clean W(110) compared with amorphous SiO$_{2}$ with an OH density of 4.1 nm⁻², initial uptake of tetrakis(dimethylamido)zirconium after the inhibitor (dimethylamino)trimethylsilane (100 Pa; a full layer wherever it stays), p$_{precursor}$ = 10 Pa; transition-state theory on optB88-vdW//r²SCAN+rVV10 (no better than guessing on published processes) (remark: r2SCAN+rVV10 missed its lab check on sticking probabilities; first steps on ideal surfaces, not a film's selectivity; one patch of a glass that a learned potential made; the slab has a lower form; this approach missed its lab check on selectivity; uptake on SiO2 may be too high; uptake on W(110) may be too high); log10 of the uptake rate on W(110) over that on SiO2 (150 °C) 6.7; log10 of the uptake rate on W(110) over that on SiO2 (250 °C) 5.2